formula & space group & case & method & remark & result \\
\hline
IrSbP & P2$_{1}$/c & p-type transport & HSE06 + SOC & - & S (300 K, doping 1e+18 cm⁻³) 497 uV/K; S (300 K, doping 1e+19 cm⁻³) 306 uV/K; S (300 K, doping 1e+20 cm⁻³) 147 uV/K; S (300 K, doping 1e+21 cm⁻³) 46 uV/K \\
AgIn$_{5}$O$_{8}$ & F-43m & - & r2SCAN & - & Ag RMS displacement per axis at 0 K 0.047 Å; In RMS displacement per axis at 0 K 0.035 Å; O RMS displacement per axis at 0 K 0.055 Å \\
orthorhombic Ga$_{2}$Se$_{3}$ & - & - & r²SCAN and r²SCAN+rVV10 & signs depend on the cell's orientation & r51 Pockels coefficient 5.25 pm/V; r13 Pockels coefficient 4.19 pm/V; r42 Pockels coefficient -3.09 pm/V; r23 Pockels coefficient -2.94 pm/V; r33 Pockels coefficient 1.86 pm/V \\
Na$_{3}$FeO$_{3}$ & Cc & - & r²SCAN+U & - & upper-bound estimate of the polarization reversal barrier E$_{b}$ 22.7 meV per atom; potential-well depth of the polar phase (upper limit) 15.0 meV per atom; upper bound on the ideal switching field 78.5 MV/cm; energy difference ΔE (non-polar reference minus polar structure) 20.4 meV per atom \\
Sr$_{6}$Se$_{5}$ & C2/m & conduction electrons & r²SCAN + SOC & The undoped crystal's own electrons and holes change the coefficient by 10 μV/K or more up to 10¹⁹ per cm³ at 600 K and up to 10²⁰ at 900 K, and the second set's often at heavier doping and lower temperature too. Those values hang on the gap, and on giving electrons and holes the same relaxation time. r2SCAN usually makes a gap too narrow. HSE06 gives these bands a gap of 0.71 eV & highest power factor normalised by the relaxation time at room temperature 11 ×10¹⁰ W/(m K² s); highest power factor normalised by the relaxation time at 600 K 26 ×10¹⁰ W/(m K² s); highest power factor normalised by the relaxation time at 900 K 39 ×10¹⁰ W/(m K² s) \\
Ba$_{2}$MnSe$_{3}$ & Pnma & at 300 K & r²SCAN+rVV10 & - & median mean free path (MFP) of heat-conducting phonons 22 nm; thermal-conductivity-weighted median phonon group velocity 1.7 km s⁻¹; median lifetime of heat-carrying phonons 13 ps \\
ScCrN$_{2}$ & R-3m & - & r2SCAN & - & volume 10.0 Å³ per atom \\
SrAl2Si2O8 & C2/c & holes & r²SCAN + SOC & The holes are so heavy that they may hop rather than move in bands, which the calculation assumes & highest power factor normalised by the relaxation time at room temperature 4.2 ×10¹⁰ W/(m K² s); highest power factor normalised by the relaxation time at 600 K 4.0 ×10¹⁰ W/(m K² s); highest power factor normalised by the relaxation time at 900 K 5.1 ×10¹⁰ W/(m K² s) \\
SrHBr & P4/nmm & - & HSE06 & - & optical dielectric constant 3.62; refr. index 1.90; birefringence 0.003; electronic zero-frequency reflectivity R(0) 0.097; electronic polarizability volume 7.28 Å³ per formula unit \\
orthorhombic FeSi$_{2}$ & - & p-type transport & r²SCAN + SOC & The undoped crystal's own electrons and holes change the coefficient by 10 μV/K or more up to 10¹⁹ per cm³ at 900 K, and the second set's often at heavier doping and lower temperature too. Those values hang on the gap, and on giving electrons and holes the same relaxation time. HSE06 gives these bands a gap of 1.60 eV & S (900 K, doping 1e+18 cm⁻³) 363 uV/K; S (900 K, doping 1e+19 cm⁻³) 508 uV/K; S (900 K, doping 1e+20 cm⁻³) 340 uV/K; S (900 K, doping 1e+21 cm⁻³) 170 uV/K \\
U(HPO3)2 & P-3m1 & - & r²SCAN+rVV10 & - & formation energy -2.27 eV atom⁻¹ \\
borcarite (Ca$_{4}$Mg[B$_{4}$O$_{6}$(OH)$_{6}$](CO$_{3}$)$_{2}$) & - & - & r²SCAN and r²SCAN+rVV10 & has imaginary modes & optical dielectric constant 2.74; refr. index 1.65; birefringence 0.072; electronic zero-frequency reflectivity R(0) 0.061; electronic polarizability volume 28.1 Å³ per formula unit; highest polar LO phonon frequency 3860 cm-1 \\
YAlSe$_{3}$ & Cmc2$_{1}$ & - & r²SCAN+rVV10 & - & Y-projected mean phonon frequency 144 cm-1; Al-projected mean phonon frequency 300 cm-1; Se-projected mean phonon frequency 139 cm-1 \\
La$_{2}$Zr$_{2}$O$_{5}$Se$_{2}$ & I4/mmm & p-type transport & HSE06 + SOC & - & S (900 K, doping 1e+18 cm⁻³) 580 uV/K; S (900 K, doping 1e+19 cm⁻³) 383 uV/K; S (900 K, doping 1e+20 cm⁻³) 194 uV/K; S (900 K, doping 1e+21 cm⁻³) 84 uV/K \\
Ta & Im-3m & at 600 K & r2SCAN & - & median mean free path (MFP) of heat-conducting phonons 35 nm; thermal-conductivity-weighted median phonon group velocity 2.1 km s⁻¹; median lifetime of heat-carrying phonons 11 ps \\
CoSn(BO$_{3}$)$_{2}$ & R-3 & at 300 K & r²SCAN+U & - & κ$_{lat}$ 15 W/(m K); isotopically pure lattice thermal conductivity 16 W/(m K); κ$_{ph}$ with boundary scattering for 100 nm grains 8.8 W/(m K); phonon thermal diffusivity D$_{ph}$ 5.7 mm²/s; C$_{V}$ per unit volume 2.67 MJ/(m³ K); heat-capacity-weighted anharmonic linewidth (% of frequency) 0.92 \\
BaSr$_{2}$ZrO$_{5}$ & Immm & p-type transport & r²SCAN + SOC & - & highest power factor normalised by the relaxation time at room temperature 29 ×10¹⁰ W/(m K² s); highest power factor normalised by the relaxation time at 600 K 48 ×10¹⁰ W/(m K² s); highest power factor normalised by the relaxation time at 900 K 54 ×10¹⁰ W/(m K² s) \\
NaSnP & P6$_{3}$mc & - & r²SCAN and r²SCAN+rVV10 & - & maximum Pockels coefficient r$_{max}$ 2.15 pm/V; maximum n³r 37.1 pm/V; max. EO figure of merit n³r/ε$_{r}$ (ε$_{r}$ parallel to the field) 3.50 pm/V \\
Ba5Nb4O15 & P-3m1 & - & r2SCAN & - & specific heat c$_{v}$ at 298 K 0.373 J g⁻¹ K⁻¹ \\
Pb$_{2}$CdUO$_{6}$ & P2$_{1}$/c & - & r²SCAN + SOC & - & intrinsic charge-carrier density (n$_{i}$, 900 K) 4.3e+16 cm⁻³ \\
InAlTe$_{3}$ & Cc & - & r²SCAN+rVV10 and r²SCAN & - & Froehlich coupling parameter of the electron polaron 0.521; polaron binding energy for electrons 9.9 meV; effective mass of the electron polaron 0.30 m0; average LO phonon energy 19 meV \\
RbAuTe & Pmma & - & r²SCAN+rVV10 & - & average second-order on-site IFC of Rb atoms 24 N/m; average second-order on-site IFC of Au atoms 101 N/m; average second-order on-site IFC of Te atoms 98 N/m \\
PtF$_{4}$ & Fdd2 & - & r2SCAN & - & average second-order on-site IFC of Pt atoms 767 N/m; average second-order on-site IFC of F atoms 181 N/m \\
KAuS & Cmcm & conduction electrons & HSE06 + SOC & - & S (600 K, doping 1e+18 cm⁻³) -522 uV/K; S (600 K, doping 1e+19 cm⁻³) -326 uV/K; S (600 K, doping 1e+20 cm⁻³) -143 uV/K; S (600 K, doping 1e+21 cm⁻³) -59 uV/K \\
rhombohedral ScF$_{3}$ & R-3c & conduction electrons & HSE06 + SOC & - & S (600 K, doping 1e+18 cm⁻³) -818 uV/K; S (600 K, doping 1e+19 cm⁻³) -620 uV/K; S (600 K, doping 1e+20 cm⁻³) -422 uV/K; S (600 K, doping 1e+21 cm⁻³) -225 uV/K \\
Sr$_{2}$ZrSnO$_{6}$ & P2$_{1}$/c & - & r2SCAN & - & wavenumber ν̃ of the most intense IR line 581 cm-1; IR intensity of the most intense mode 1161 km/mol; infrared intensity sum 9673 km/mol; highest polar LO phonon frequency 728 cm-1 \\
ScGa$_{2}$AlO$_{6}$ & C2/c & at 600 K & r2SCAN & - & κ$_{lat}$ 6.0 W/(m K); isotopically pure lattice thermal conductivity 6.0 W/(m K); κ$_{ph}$ with boundary scattering for 100 nm grains 4.2 W/(m K); phonon thermal diffusivity D$_{ph}$ 1.7 mm²/s; C$_{V}$ per unit volume 3.51 MJ/(m³ K); heat-capacity-weighted anharmonic linewidth (% of frequency) 2.8 \\
hexagonal Na3P & P63/mmc & - & r2SCAN & - & wavenumber ν̃ of the most intense IR line 147 cm-1; IR intensity of the most intense mode 369 km/mol; infrared intensity sum 1033 km/mol; highest polar LO phonon frequency 275 cm-1 \\
LiMnSb & P4/nmm & - & r2SCAN & - & average second-order on-site IFC of Li atoms 32 N/m; average second-order on-site IFC of Mn atoms 80 N/m; average second-order on-site IFC of Sb atoms 109 N/m \\
BaZnCl$_{4}$ & Pnna & - & r²SCAN and r²SCAN+rVV10 & - & total (electronic + ionic) dielectric constant 6.5 \\
Na$_{3}$Co$_{2}$SbO$_{6}$ & C2/m & at 600 K & r²SCAN+U & - & 50% thermal conductivity accumulation frequency 84 cm-1; 90% thermal conductivity accumulation frequency 219 cm-1 \\
AuV$_{3}$O$_{9}$ & C2/c & - & r2SCAN & - & total (electronic + ionic) dielectric constant 8.0 \\